Computed values

gas-phase dissociation HfCl3(NH3)⁻ → HfCl2(NH3)⁻ (as loosely held pieces) + Cl; ωB97M-V//ωB97X-D3(BJ) (remark: not checked against measurements); dissociation energy at 0 K 5.57 eV
gas-phase dissociation P(SiMe3)Cl2⁺ → P(SiMe3)Cl + Cl⁺; ωB97M-V//ωB97X-D3(BJ) (remark: not checked against measurements); dissociation energy at 0 K 8.32 eV
gas-phase dissociation SbH2(OtBu)⁺ → SbH2 + OtBu⁺ (rearranged); ωB97M-V//ωB97X-D3(BJ) (remark: not checked against measurements; the ion is at best metastable); dissociation energy at 0 K -0.11 eV
the gas-phase dissociation Fe(CO)3(thf)⁺ → Fe(CO)2(thf) + CO⁺, thf: tetrahydrofuran; ωB97M-V//ωB97X-D3(BJ) (remark: not checked against measurements; a ground state's spin is unsure; spin-contaminated); dissociation energy at 0 K 9.69 eV
the gas-phase dissociation V(NMe2)3⁺ → V(NMe2)2 + NMe2⁺ (rearranged); ωB97M-V//ωB97X-D3(BJ) (remark: not checked against measurements); dissociation energy at 0 K 2.74 eV
gas-phase dissociation SMe⁺ (rearranged) → H2CS⁺ + H, parent molecule: methanethiyl radical; ωB97M-V//ωB97X-D3(BJ) (remark: not checked against measurements); dissociation energy at 0 K 3.63 eV
the gas-phase dissociation Si2H5(NiPr2)⁺ → NiPr2⁺ (rearranged) + Si2H5, parent molecule: (diisopropylamino)disilane; ωB97M-V//ωB97X-D3(BJ) (remark: not checked against measurements); dissociation energy at 0 K 0.77 eV
gas-phase dissociation S(OiPr)2⁻ → S(OiPr)⁻ + OiPr; ωB97M-V//ωB97X-D3(BJ) (remark: not checked against measurements); dissociation energy at 0 K 1.21 eV
gas-phase dissociation La(NH2)(OEt)2⁻ → La(OEt)2⁻ + NH2; ωB97M-V//ωB97X-D3(BJ) (remark: not checked against measurements); dissociation energy at 0 K 3.60 eV
gas-phase dissociation SbMe2(NHtBu)⁺ → SbMe2⁺ + NHtBu; ωB97M-V//ωB97X-D3(BJ) (remark: not checked against measurements); dissociation energy at 0 K 2.60 eV
gas-phase dissociation Mn(OH)(hfac)⁻ → Mn(OH)⁻ + hfac, hfac: hexafluoroacetylacetonato; ωB97M-V//ωB97X-D3(BJ) (remark: not checked against measurements; spin-contaminated); dissociation energy at 0 K 5.66 eV
the gas-phase dissociation NbCl4(NEtMe)⁺ → NbCl3(NEtMe)⁺ + Cl; ωB97M-V//ωB97X-D3(BJ) (remark: not checked against measurements; the ion is at best metastable); dissociation energy at 0 K 1.56 eV
gas-phase dissociation MnCp(CO)(OH2)⁺ → MnCp(OH2) + CO⁺; ωB97M-V//ωB97X-D3(BJ) (remark: not checked against measurements); dissociation energy at 0 K 9.53 eV
the gas-phase dissociation ScCl2(NHtBu)⁻ → ScCl(NHtBu)⁻ (rearranged) + Cl; ωB97M-V//ωB97X-D3(BJ) (remark: not checked against measurements); dissociation energy at 0 K 5.48 eV
gas-phase dissociation Sb(SMe)3⁺ → Sb(SMe)2⁺ + SMe; ωB97M-V//ωB97X-D3(BJ) (remark: not checked against measurements); dissociation energy at 0 K 1.26 eV